Crystal; System; Method; Remark; Result
a-Ga-Zn-O (cation ratio Ga:Zn = 5:1); "O atom (bonded to 3 Ga and 1 Zn; 3.88 Å from the defect) at an O vacancy (charge +2; the missing O was bonded to 2 Ga and 2 Zn; nearest metals Ga at 2.2 Å, Ga at 2.4 Å, Zn at 2.5 Å, Zn at 2.8 Å and Ga at 3.4 Å)"; r2SCAN meta-GGA; "such values missed their lab check; a learned potential made the glass"; "NQCC C_Q for ¹⁷O 4.23 MHz; quadrupole asymmetry parameter η 0.53"
a-In-Zn-O (cation ratio In:Zn = 1:1); "O atom (bonded to 1 In and 2 Zn; 2.76 Å from the defect) at interstitial H (charge +1; as a hydroxyl; nearest metals Zn at 2.3 Å, Zn at 2.3 Å, Zn at 2.6 Å, Zn at 2.9 Å and In at 3.0 Å)"; HSE06 on r²SCAN geometries; "such values missed their lab check; a learned potential made the glass"; NQCC C_Q for ¹⁷O 5.14 MHz
amorphous In-Ga oxide (In:Ga = 1:5); "O atom (bonded to 3 Ga; 2.90 Å from the defect) at an O vacancy (charge 0; the missing O was bonded to 4 Ga; nearest metals Ga at 1.5 Å, Ga at 2.0 Å, Ga at 2.3 Å, Ga at 2.4 Å and Ga at 3.3 Å)"; r2SCAN meta-GGA; "such values missed their lab check; a learned potential made the glass"; "NQCC C_Q for ¹⁷O 5.27 MHz; quadrupole asymmetry parameter η 0.46"
amorphous Ga-Zn oxide (Ga:Zn = 1:1); "O atom (bonded to 2 Ga and 2 Zn; 2.63 Å from the defect) at an O vacancy holding one H (charge -1; as H on metal; the missing O was bonded to 2 Ga and 2 Zn; nearest metals Ga at 1.7 Å, Zn at 2.1 Å, Ga at 2.3 Å, Zn at 2.4 Å and Zn at 2.8 Å)"; r2SCAN meta-GGA; "such values missed their lab check; a learned potential made the glass; it may ionize in a larger cell; metals trap two of the electrons"; "NQCC C_Q for ¹⁷O 2.24 MHz; quadrupole asymmetry parameter η 0.20"